Simulation summary

## manganese hafnium zirconium sulfide (Mn2HfZr2S8) [C2/m]
PBEsol+DMFT results
calculated E_gap: 0.70 eV

## Hf4PdPtNi2Si4 [Pm]
HSE03 results
calculated smallest valence-to-conduction band gap at the same k-point: 0.853 eV

## carbon dioxide [R-3c], at 2 GPa
HSE06+D3 results
calculated smallest valence-to-conduction band gap at the same k-point: 8.669 eV

## Ag2ZnSnS3Te [Cm], Cm order with 50% unlike pairs
LDA results
remark: doubtful: it includes the strain energy of another functional's geometry
configurational energy relative to the ordered Cm structure containing 100% unlike pairs: 36.82 meV atom⁻¹